DFT results

formula & system & functional & remark & result \\
\hline
the aqueous cleavage of the Zr-O bond of ZrF3-OZr(OH)3 (a cluster model of ZrO2) by acid hydrolysis with H3O⁺ & 3 further explicit waters, etchant at 1 mol/L, hydrolysis & ωB97M-V/SMD//B3LYP-D4 & this method missed its lab check; includes the metal's uptake of water; the metal may hold too few waters; forms with a further bridge, which can be much lower, were left out & electronic energy of the reactant complex relative to the separated reactants -205.4 kJ/mol \\
aqueous-phase reaction Si(CF$_{3}$)(OH)$_{2}$-OSiH$_{3}$ + HF breaking the Si-O bond (cluster model of a low-k film or silane monolayer) & 3 further explicit waters, etchant at 1 mol/L, associative path & ωB97M-V/SMD//B3LYP-D4 & this method missed its lab check & electronic energy of the reactant complex relative to the separated reactants -39.2 kJ/mol; electronic energy of the first transition state relative to the separated reactants (Si-F forms and 2 H transfers) -30.1 kJ/mol; electronic energy of the first intermediate relative to the separated reactants (adduct) -67.1 kJ/mol; electronic energy of the second transition state relative to the separated reactants (H transfer) -42.3 kJ/mol; electronic energy of the second intermediate relative to the separated reactants (adduct) -40.7 kJ/mol; electronic energy of the third transition state relative to the separated reactants (Si-O breaks) -41.5 kJ/mol \\
aqueous cleavage of the Si-H bond of SiH-H on an edge of a ten-atom cage cut from silicon and capped with H, as on a (100) face (a cluster model of silicon) by water (helped by NH3) & 3 further explicit waters, etchant at 1 mol/L, associative path & ωB97M-V/SMD//B3LYP-D4 & this method missed its lab check & electronic energy of the reactant complex relative to the separated reactants -28.7 kJ/mol; electronic energy of the first transition state relative to the separated reactants (Si-O forms and H transfer) 19.6 kJ/mol; electronic energy of the intermediate relative to the separated reactants (adduct) -10.6 kJ/mol; electronic energy of the second transition state relative to the separated reactants (Si-H breaks and H transfer) 44.0 kJ/mol; electronic energy of the product complex relative to the separated reactants -70.9 kJ/mol \\
rupture of the Si–N linkage of SiF$_{3}$–NHSiH$_{3}$ (a molecular model of silicon nitride) on reaction with the F⁻ ion in water & 2 further explicit waters, etchant at 1 mol/L, associative path & ωB97M-V/SMD//B3LYP-D4 & this method missed its lab check & electronic energy of the reactant complex relative to the separated reactants -35.4 kJ/mol; electronic energy of the first transition state relative to the separated reactants (Si-F forms) -33.9 kJ/mol; electronic energy of the first intermediate relative to the separated reactants (adduct) -111.4 kJ/mol; electronic energy of the second transition state relative to the separated reactants (Si-O forms) -82.7 kJ/mol; electronic energy of the second intermediate relative to the separated reactants (adduct) -88.1 kJ/mol; electronic energy of the third transition state relative to the separated reactants (2 H transfers) -64.0 kJ/mol \\
aqueous cleavage of the Si-H bond of SiH-H on an edge of a ten-atom cage cut from silicon and capped with H, as on a (100) face (a cluster model of silicon) by water (helped by H3PO4) & 3 further explicit waters, etchant at 1 mol/L, direct path with no adduct & ωB97M-V/SMD//B3LYP-D4 & this method missed its lab check & electronic energy of the reactant complex relative to the separated reactants -33.1 kJ/mol; electronic energy of the transition state relative to the separated reactants (Si-O forms, Si-H breaks and 4 H transfers) 86.9 kJ/mol; electronic energy of the product complex relative to the separated reactants -53.4 kJ/mol \\
aqueous cleavage of the Si-N bond of Si(NHSiH$_{3}$)$_{2}$(NH$_{2}$)-NH$_{2}$ (a cluster model of silicon nitride) by the HO$_{2}$⁻ anion with its O-O bond intact & 3 further explicit waters, etchant at 1 mol/L, associative path & ωB97M-V/SMD//B3LYP-D4 & this method missed its lab check & electronic energy of the reactant complex relative to the separated reactants -42.3 kJ/mol; electronic energy of the first transition state relative to the separated reactants (Si-O forms) -26.9 kJ/mol; electronic energy of the first intermediate relative to the separated reactants (adduct) -46.0 kJ/mol; electronic energy of the second transition state relative to the separated reactants (H transfer) -27.5 kJ/mol; electronic energy of the second intermediate relative to the separated reactants (adduct) -61.0 kJ/mol; electronic energy of the third intermediate relative to the separated reactants (adduct) -63.0 kJ/mol \\